Calculated properties

[HSE06 ΔSCF on r2SCAN geometries] InGaZnO4 in a low-density amorphous state at 5.53 g/cm³, Ga atom (with a share of the trapped electrons; neighbours O at 1.86, 1.87 and 1.89 Å; nearest metal Zn at 2.50 Å; 1.62 Å from the defect) at an O vacancy (charge 0; the missing O was bonded to 2 In, 1 Ga and 1 Zn; nearest metals Zn at 1.5 Å, Ga at 1.6 Å, In at 2.3 Å, In at 2.6 Å and Zn at 3.8 Å) (remark: not checked against measurements; a learned potential made the glass): EB(Ga 2p) − ⟨EB(Ga 2p, defect-free film)⟩ = -0.41 eV